Task: estimate the optPBE-vdW result for KCO2H in Cmcm (+2% biaxial strain in the (100) plane, other dimensions held).
Answer: E_strain 0.896 meV/atom and mean in-plane normal stress in the tension-positive convention 0.845 GPa

Q: What does PBEsol give for MnAl2Sn in P63/mmc?
A: The atomic volume is 16.1 Å^3/atom.

Q: What does LAK give for BaNbP2 in R-3m?
A: The DOS within ~0.2 eV of EF is 0.593 states/eV per atom and the average electron speed at the Fermi level is 3.894 10⁵ m/s.

Task: estimate the HSE06 result for ordered Al0.5Ga0.5B2 in Fddd (remark: doubtful: it includes the strain energy of another functional's geometry).
Answer: heat of formation 0.19 eV atom⁻¹

Q: What does SevenNet-l3i5 (machine-learned potential) give for V3NbNi2 in P4/mmm?
A: The heat of formation is -0.05 eV atom⁻¹.

Q: What does r2SCAN give for Sn6SSeTe4 in P-3m1?
A: The heat of formation is -0.30 eV atom⁻¹.

Q: What does MACE-MPA-0 (machine-learned potential) give for Zr4Co in Ibam?
A: The heat of formation is -0.11 eV atom⁻¹.

Q: What does r²SCANh give for GeH4 in P212121?
A: The calculated minimum direct band gap is 7.141 eV.

Q: What does PBEsol give for TaRuAl in Amm2?
A: The atomic volume is 15.2 Å^3/atom.

Q: What does PET-OMAD-S (machine-learned potential) give for AgZnIn2 in R-3m?
A: The atomic volume is 20.0 Å^3/atom.

Task: estimate the PBEsol result for Ca3Al3Sn2VO14 in P321.
Answer: median of the energy distribution of optical transitions 6.711 eV

Task: estimate the rev-vdW-DF2 result for WV3S4Se2Te2 in P3m1 (on the lattice of WMo3S4Se2Te2).
Answer: calculated VBM–CBM gap 0.00 eV

Task: estimate the HSE06 result for Tl2MgFCl3 in Immm.
Answer: calculated VBM–CBM gap 3.33 eV

Q: What does r2SCAN give for BaAuRhP2 in I-4m2?
A: The heat of formation is -0.66 eV atom⁻¹.

Q: What does r2SCAN give for ordered In0.75Ga0.25As0.5Sb0.5 in Pmm2?
A: The softest optical mode frequency at q = 0 (negative if unstable) is 37.26 cm⁻¹.

Task: estimate the r2SCAN result for Mo4Au3O12 in Im-3.
Answer: a 7.680 Å, crystal density 8.554 g/cc and average nearest-neighbor distance ⟨dNN⟩ 2.018 Å